{"compound": "tetragonal GeO₂", "system": "substitutional Os on the Ge site (OsGe), charge 0, spin 1, about D2h symmetry, nucleus: Ge with 6 O at 1.88 to 1.91 Å, 3.44 Å from the atom with the most spin, mean of 4 alike", "method": "r²SCAN on HSE06 geometries", "quadrupole coupling eQVzz/h of ⁷³Ge [MHz]": 14.4, "net spin on the atom (in its Voronoi cell) [electrons]": 0.000}